Computed values

DFT-PBEsol gives HfTaTi2Si4 (Pmmm, No. 47) an E_f of -0.51 eV/atom.